First-principles data

formula & case & theory & remark & O 1s binding energy shift in the initial-state approximation, relative to the O mean in the pristine film [eV] & change in the atom's initial-state O 1s binding energy on introducing the defect [eV] \\
\hline
amorphous phase of InGaZnO4 (270 K/ps quench) & O atom (neighbours Ga at 1.80 Å (which has 4 O), In at 2.05 Å (5 O), In at 2.21 Å (5 O); 3.08 Å from the defect) at interstitial H (charge -1; as H on metal; nearest metals In at 1.8 Å, In at 2.8 Å, Zn at 3.1 Å, Ga at 3.1 Å and Zn at 3.3 Å) & DFT-r2SCAN & not checked against measurements; a learned potential made the glass; usually not the lowest form at this charge; without the cell's charged background, about 0.2 eV higher per unit of positive charge; with the core hole its sign may differ & -0.39 & -0.46 \\